First-principles data

According to r2SCAN on r2SCAN+rVV10 geometries, an unsupported 6-cation-layer (001) slab cleaved from ferroelectric o-ZrO2 (Pca21) (P ∥ c, 1×2 supercell of area 53 Å², 2 OH⁻/H⁺ adsorbate pairs on the +/− polar faces, 2 Lu on Zr sites plus 1 V_O, dopants in the first cation layer at the − face) (remark: the same calculation in r2SCAN+rVV10 missed its lab check; the doped film is only metastable with the dopants in the middle; includes a rearrangement of a face with the dopants in the middle) has an E_seg of Lu from mid-film, negative = favorable of -0.107 eV per Lu.